DFT results

Formula; System; Theory; Remark; Ground-state q_Bader(Hf) [e]; Hf Bader charge (core-hole state, incl. hole charge) [e]
bare monoclinic HfO2(-111); "surface Hf atom (bonded to 6 O, and to F of the adsorbate; 0.8 Å below the adsorbate-free surface's top heavy atom) beside intact adsorbed MoF6, coverage 0.76 per nm²"; r2SCAN on r2SCAN+rVV10 geometries; at best metastable, as a reacted form is lower; 2.63; 2.80